DFT results

- clean Si(001)-2×1, calculated in a cell of four dimers, neutral Ge atom on Si's site, simulation cell of area 1.18 nm²: r²SCAN+rVV10 change in the cell's outward dipole (with Ge in the sixth atomic layer, from the slab with Ge in the ninth atomic layer) 0.00 e Å
- Ge(111), with one H on each top Ge atom, etch step (*Ge)3GeF + HF(g) → (*Ge)2GeF2 + *GeH (HF breaking the Ge-Ge back bond), 1.25 nm² cell: r²SCAN+rVV10 outward dipole moment of the cell at the TS relative to the unreacted surface -0.06 e Å, Hirshfeld charge of the reacting F in the TS -0.14 e, Hirshfeld charge of the reacting H in the TS 0.04 e, dipole change Δμ per cell along the outward surface normal (adsorbed-product state minus starting surface) -0.13 e Å
- Si(110) with a single hydrogen atom chemisorbed on each first-layer silicon atom, etch step H(g) → H (on the site's own Si), with the surface's Si-Si (the named bond) parted (the first reaction of H• near the Si-Si back bond of (*Si)(*SiH)SiH2; once the site has reacted with 1 H2), in-plane cell area of 1.25 nm²: r²SCAN+rVV10 dipole change Δμ per cell along the outward surface normal (adsorbed-product state minus starting surface) -0.03 e Å
- clean Si(001)-2×1, strained by +1.5% in its plane, neutral C atom on Si's site, simulation cell of area 2.44 nm²: r²SCAN+rVV10 change in the cell's outward dipole (with C in the sixth atomic layer, from the slab with C in the ninth atomic layer) 0.00 e Å
- OH-terminated amorphous SiO$_2$ (4.1 OH nm⁻²), etch step (*O)2SiCl2 + HF(g) → (*O)SiCl2F + *OH (HF breaking the Si-O back bond; once the site has reacted with 1 HCl), cleavage of the 1.61 Å bond of the Si initially coordinated by O at 1.60 and 1.61 Å and Cl at 2.02 and 2.04 Å, cell area 1.45 nm²: r²SCAN+rVV10 (remark: one patch of a glass that a learned potential made; one site of one small amorphous model; the surface is metastable, as it has a lower form) dipole change Δμ per cell along the outward surface normal (adsorbed-product state minus starting surface) 0.13 e Å
- 4H-SiC(000-1) surface covered with H atoms, neutral S atom on C's site, simulation cell of area 0.98 nm²: r²SCAN+rVV10 (remark: the dopant has lost some of that site's bonds) change in the cell's outward dipole (with S in the top atomic layer, from the slab with S in the fifth atomic layer) -0.24 e Å
- (0001)-oriented β-Si$_3$N$_4$ covered by NH$_2$ and NH species at respective areal densities of 6.0 and 6.0 per nm², etch step (*N)2(*NH)ZrF + HF(g) + H2O(g) → (*N)2ZrF2···*NH2 + H2O(g) (HF adding across the Zr-N back bond (to *NH), with H2O as the proton's relay; Zr in place of the reacting Si atom; the site also has a dative bond to *NH), in-plane cell area of 1.50 nm²: r²SCAN+rVV10 change in supercell dipole along the outward surface normal, from the pre-reaction surface to the post-reaction surface free of gaseous products -0.16 e Å
- clean InP(110) surface, reaction AsH3(g) → AsH2* + H* (dissociative adsorption; AsH2 goes to the In atom and H to the P atom) at two top atoms that surface each other across a trough (bare In and bare P), simulation cell of area 1.47 nm²: r²SCAN+rVV10 outward dipole moment of the cell at the transition state relative to the unreacted surface 0.16 e Å, change in the cell's outward dipole (with the products adsorbed, from the surface before the step) -0.08 e Å
- surface-chlorinated α-Al$_2$O$_3$(0001) with terminal Cl and bridging OH coverages of 5.1 and 5.1 nm⁻², respectively, etch step *AlCl + *O + HF(g) + HF(g) → *AlCl-F + *O-H + HF(g) (HF splitting its H-F bond over AlCl and O, with a second HF as the proton's relay), in-plane cell area of 1.37 nm²: r²SCAN+rVV10 change in supercell dipole along the outward surface normal, from the pre-reaction surface to the post-reaction surface free of gaseous products -0.07 e Å